{"formula": "H_i near the o-Hf0.5Zr0.5O2(100)/a-SiO2 interface", "case": "depth 2.3 Å in o-Hf0.5Zr0.5O2 (from interface 1), 1 O neighbours at q = +1, 1 Si neighbours at q = -1", "xc": "hybrid DFT (HSE06)", "remark": "one site in one model; its depth differs with its charge; this method missed its lab check", "trap energy above the o-Hf0.5Zr0.5O2 valence band maximum, +1/-1 transition [eV]": 3.49, "ε(+1/-1) below the CBM of orthorhombic Hf0.5Zr0.5O2 [eV]": 2.07, "defect level (+1/-1) above EV of a-SiO2 [eV]": 4.09, "EC − Et (+1/-1, a-SiO2) [eV]": 3.38}
{"formula": "O vacancy in the interfacial region of orthorhombic Hf0.5Zr0.5O2(100) on amorphous Al2O3", "case": "site in the amorphous Al2O3 film, 5.1 Å off interface 2, CN = 3 (Al)", "xc": "TASK", "remark": "one site in one model; a lower structure may be missing; the same calculation in HSE06 missed its lab check", "trap energy above the o-Hf0.5Zr0.5O2 valence band maximum, +2/0 transition [eV]": 2.69}